Calculated properties

crystal, symmetry, measured, functional, remark, E_f [eV atom⁻¹]
ordered Pb₃ZnTe₀.₅S₀.₅Se₃, "I4mm, tetragonal", -, DFT (LDA), doubtful: it includes the strain energy of another functional's geometry, -0.4
Nb₂Mg₃S₈, "C2/m, monoclinic", -, hybrid DFT (HSE06), -, -1.1
alpha-silver aluminum oxide, -, -, SevenNet-0 (machine-learned potential), -, -2.0
Ta₃Ca₂O₈, "C2/m, monoclinic", -, DFT (LDA), -, -3.2
Ga₂Sn₄S, "C2/m, monoclinic", -, DFT (r2SCAN), -, 0.1
In₆Rh₄Sc₃Hf₃, "Amm2, orthorhombic", -, DFT (r2SCAN), -, -0.7
CaHfCl6, R-3, -, SCAN, doubtful: it includes the strain energy of another functional's geometry, -2.4
ordered AlP₀.₅As₀.₅, "R3̄m, rhombohedral", -, PET-OMat-S+D3(BJ) (machine-learned potential), -, -0.2
In₄GeS₃, "I4/mmm, tetragonal", -, DFT (PBEsol), -, -0.4
NbSn3S2Se6, P3m1, -, N12, doubtful: it includes the strain energy of another functional's geometry, -0.4
ordered Hg₀.₂₅Cd₀.₇₅Se₀.₅Te₀.₅, "R3m, rhombohedral", -, PET-OMAD-S (machine-learned potential), -, -0.4
HfV2N, P4/nmm, -, AM05, doubtful: it includes the strain energy of another functional's geometry, -0.9
YCuSnS3, P21/m, -, MS2, doubtful: it includes the strain energy of another functional's geometry, -1.1
NaCl-type mercuric sulfide, -, "HgS (α (cinnabar), P3121): formation enthalpy -58.2 kJ/mol (298 K)", rev-vdW-DF2, -, -0.1
C₁₂H₄I₄Te₂S₄, "P1̄, triclinic", -, rVV10, -, 0.2
CuK₅As₂, "R3̄m, rhombohedral", -, DFT (r2SCAN), -, -0.5